First-principles data

Calculations on an aluminum dopant on a tin site (site 1 of 2) in a sheet of CdSn₃O₄ (x_Al = 8.33%) with DFT (r2SCAN) (remark: doubtful) yield a work function of 3.8 eV.
Calculations on SnPb₃S₄ (Pm-3m) with DFT (PBEsol) yield a density of 7.160 g/cm^3, an average nearest-neighbor distance of 2.931 Å, a lattice parameter a of 5.862 Å, an average bond length from Pb to its 6 closest atoms of 2.931 Å and an average bond length from Sn to its 6 closest atoms of 2.931 Å.
Calculations on Sb substituting for Se (site 1 of 6) in Pt2SSe3 (P3m1) (1 in 18) with DFT (r2SCAN) (remark: doubtful: the average over energy may be far from the value at the Fermi level itself, and can even change the other way) yield a DOS within ~0.4 eV of E_F of 0.190 states/eV per atom.
Calculations on 1T-palladium ditelluride(11-20) (film thickness 6.1 Å) with DFT (PBEsol) yield a work function of 4.9 eV.